According to HSE06 hybrid DFT, TlGa2AlAs4 [I-4] has a magnetic moment of 0.00 μB per atom.
At the r2SCAN meta-GGA level, BeSi₃₄B₂C₃₆ [Cm] shows a bulk modulus of 227 GPa.
At the HSE06 hybrid DFT level, TiO2 [Pbcn] shows a theoretical band gap of 3.60 eV. Experimentally, TiO2 (phase not stated) has a band gap of 3.2 eV (bulk).
According to r2SCAN meta-GGA, Gd₂BeB₂O₇ [P-42₁m] has a formation energy of -3.23 eV per atom.
At the DFT-LDA level, WC-type VN [P-6m2] shows a magnetic moment of 0.00 μB per atom.
According to r2SCAN meta-GGA, NiAu31Tl15GeAs4P28 [Pm] has a volume of 21.5 Å³ per atom.
At the r2SCAN meta-GGA level, the (001) facet of Th-Co-Ga compound ThCoGa [P4/nmm] shows a surface energy of 0.63 J/m².
According to r2SCAN meta-GGA, ordered K₀.₂₅Na₀.₇₅B₄P₅ [P-4m2] has a shear modulus of 50.7 GPa and a Young's modulus of 128 GPa.
At the r2SCAN meta-GGA level, calcium gallium oxide (CaGa₄O₇) [C2/c] shows a formation energy of -2.31 eV per atom.
At the r2SCAN+rVV10 level, the Pd-Au-Bi compound PdAuBi₃ [P2₁/m] shows a shear modulus of 15 GPa and a Young's modulus of 42 GPa.
At the r2SCAN meta-GGA level, a (11-20)-oriented strontium orthoarsenate surface [R-3m] shows a surface energy of 0.78 J/m².
At the r2SCAN meta-GGA level, Sc3C2 [P3m1] shows a formation energy of -0.60 eV per atom.
At the r2SCAN meta-GGA level, thallium zinc tin sulfide (Tl₂ZnSnS₄) [I-42m] shows a volume of 25.1 Å³ per atom.
At the r2SCAN meta-GGA level, a neutral O vacancy in Sr8NiFe6RhO24 [Pm-3m] shows a change of the net moment by a vacancy of 0.09 μB.
At the r2SCAN+rVV10 level, Ca3BiI3 [Pm-3m] shows a shear modulus of 19 GPa and a Young's modulus of 48 GPa.
At the DFT (PBEsol) level, the (21-30) facet of lutetium yttrium molybdenum arsenide (Lu₃Y₃MoAs₂) [P-62m] shows a surface energy of 1.08 J/m².
According to r2SCAN meta-GGA, a neutral N vacancy in ThHfN2 [R-3m] (N-rich) has a formation energy of 4.08 eV.
According to r2SCAN meta-GGA, potassium platinum silicide (KPt₄Si₄) [I422] has a volume of 18.4 Å³ per atom.
According to BEEF-vdW, on RPBE's structures, the (10-10) surface of Pt4SnSb3 [P63/mmc] (slab: large) has an adsorption energy of H by BEEF-vdW of 0.04 eV, an adsorption energy of CO by BEEF-vdW of -0.57 eV and an adsorption energy of H less that of CO by BEEF-vdW of 0.61 eV.
According to r2SCAN meta-GGA, cesium bismuth oxide (CsBiO₂) [C2/c] has a theoretical band gap of 2.74 eV.
At the HSE06 hybrid DFT level, PrAlO3 [R-3c] shows a bulk modulus in HSE06 of 204 GPa, a shear modulus in HSE06 of 125 GPa and a Young's modulus in HSE06 of 311 GPa.
According to r2SCAN+rVV10, a (10-13)-oriented LiNbSeS surface [P6₃mc] (remark: may be polar) has a surface energy of 1.37 J/m².
At the r2SCAN+rVV10 level, ordered InSb₀.₂₅As₀.₂₅P₀.₅ [Pc] shows a magnetic moment of 0.00 μB per atom.
According to r2SCAN+U, the (11-1) facet of aluminum vanadium oxide (Al₃VO₆) [P-1] has an ionization energy of 4.93 eV.
At the HISS level, ordered Ga₁.₇₅Al₀.₂₅O₃ [R-3] shows a theoretical band gap by HISS of 6.19 eV.
According to r2SCAN meta-GGA, magnesium niobium oxide (MgNbO₃) [P-3c1] has a formation energy of -2.87 eV per atom.
At the r2SCAN meta-GGA level, potassium copper hafnium telluride (K₂Cu₂HfTe₄) [P4₂/mcm] shows a density of 5.38 g/cm³, an energy above competing phases of 2 meV/atom and a cohesive energy of 3.62 eV/atom.
At the r2SCAN meta-GGA level, ordered Mg₀.₅Cd₀.₅As₂ [F222] shows an electronic permittivity by r2SCAN of 10.36.
At the HSE06 hybrid DFT level, CuScTiSe2S2 [P4122] shows a theoretical least direct gap of 0.56 eV and a theoretical band gap with spin-orbit coupling of 0.48 eV.
According to r2SCAN+rVV10, lithium yttrium silver telluride (LiY₂AgTe₄) [P3m1] has a formation energy of -1.28 eV per atom.
According to r2SCAN+rVV10, LiMgMnIn₁₃GaAs₁₆ [P1] (remark: the magnetic order is undecided) has a largest atomic moment of 4.00 μB, a magnetisation of 0.05 T and a size of the spin polarisation at Fermi level of 63 %.
According to r2SCAN meta-GGA, Ni4Si [I4/m] has a formation energy of -0.29 eV per atom.